Simulation summary

the reaction W((CH3)3CN)2(N(CH3)2)* → W((CH3)3CN)2* + N(CH3)2* on Si-terminated tetragonal WSi2(112) was studied in harmonic transition-state theory on optB88-vdW//rev-vdW-DF2 (remark: the same calculation in rev-vdW-DF2 missed its lab check on barriers; the barrier may be too low, as DFT didn't follow the whole path), where its log10(k$_f$/s⁻¹) at 200 °C equals 10.8, its log10(k$_f$/s⁻¹) at 300 °C equals 11.3, its log10(k$_f$/s⁻¹) at 400 °C equals 11.7 and its log10 of the backward rate constant in site⁻¹ s⁻¹ at 300 °C and unit coverages equals 3.2.